DFT results

formula & space group & system & method & result & measured \\
\hline
monoclinic HfO2 & - & - & r²SCAN & computed E_gap 4.59 eV & band gap 6.0 eV (monoclinic, approximate) \\
GeSi3 & Pm, no. 6 & -1.5% biaxial strain in the (001) plane & GGA-PBE & lattice parameter a 6.679 Å; lattice parameter b 3.865 Å; length of lattice vector c 9.655 Å; crystal density 3.136 g/cm^3; mean NN distance 2.362 Å; smallest first-neighbour distance of germanium 2.388 Å & - \\
CuPt-type Ga2AsSb & - & +1.6% biaxial strain in the (11-20) plane & GGA-PBEsol & lattice parameter a 4.208 Å; length of lattice vector c 20.76 Å; crystal density 5.325 g/cm^3; mean NN distance 2.521 Å; smallest first-neighbour distance of antimony 2.604 Å; distance from antimony to the furthest atom in its first coordination sphere 2.680 Å & - \\
Sn3Ge & P-4m2, no. 115 & -0.8% biaxial strain in the (001) plane & GFN1-xTB (tight binding) & lowest optical phonon frequency at Γ (imaginary shown as negative) 17.28 cm^-1 & - \\
Ge4PbC3 & P3m1, no. 156 & - & GGA-PBE & volume 16.8 Å³/atom & - \\
Pb2CGe & P-4m2, no. 115 & - & optB88-vdW & computed E_gap 0.00 eV & - \\
Li2SnF6 & P-31m, no. 162 & - & GGA-PBE & computed E_gap 5.06 eV & - \\
W3MoO12 & P4, no. 75 & +1% uniaxial strain along [001] & GGA-PBE & computed smallest direct gap 0.743 eV & - \\